Calculated properties

| Crystal | Symmetry | Case | Functional | Remark | Result |
|---|---|---|---|---|---|
| orthorhombic intermetallic Y2Ru2Sn(112) surface | #71 | - | r2SCAN | on (112), next to Ru | dissociative adsorption barrier of gas-phase CH4 (r2SCAN) 0.52 eV; dissociation barrier of adsorbed CH4 (r2SCAN) 0.74 eV; E_TS(CH4 dissociation, r²SCAN) 0.52 eV |
| rhombohedral intermetallic Nb2Pd2Be15 | #166 | - | r²SCAN+rVV10 | - | shear modulus μ 117 GPa; Young modulus 281 GPa |
| orthorhombic intermetallic Ca3HfZn10 | #71 | - | r2SCAN | - | cell volume per atom 18.9 Å³ per atom |
| monoclinic Sr4CuO8 | #9 | - | r²SCAN+U+rVV10 | - | calculated E_g^dir 1.86 eV |
| SmTiO2N | Pc | - | r2SCAN | - | shear modulus μ 105 GPa; Young modulus 266 GPa |
| monoclinic Ca5LaCoGe5 (calcium lanthanum cobalt germanide) | #11 | - | r2SCAN | - | E_f -0.62 eV per atom |
| Cu2MgGeSe4 | I-4 | - | r2SCAN | - | cell volume per atom 22.6 Å³ per atom |
| triclinic Ag32O16N15S8Cl | #1 | - | r²SCANh | - | E_f -0.05 eV per atom |
| trigonal Ga16BiAs15 (gallium bismuth arsenide) | #156 | - | r²SCANh | - | ρ 5.50 g/cm3; decomposition energy ΔE_d (compound minus competing phases) 29 meV per atom |
| TiAgAu | Pnma | - | r2SCAN | - | magnetization M 0.00 Bohr magnetons per atom |
| ZrN | P63/mmc | (10-11) surface | r2SCAN | - | surface energy γ 2.27 J/m2 |
| HfBi2 | I4/mmm | - | r²SCAN+rVV10 | - | magnetization M 0.00 Bohr magnetons per atom |
| CaMnGeO4 | Pnma | - | r²SCAN+U | - | shear modulus μ 46 GPa; Young modulus 121 GPa |
| rhombohedral Cd2Sr2As2S | #166 | - | r²SCAN+rVV10 | - | bulk modulus B 55 GPa |
| monoclinic Ba2BS6 | #14 | - | r²SCAN+rVV10 | - | E_f -1.32 eV per atom |
| FeReO5 | P4/n | - | r²SCAN+U | - | shear modulus μ 23 GPa; Young modulus 53 GPa |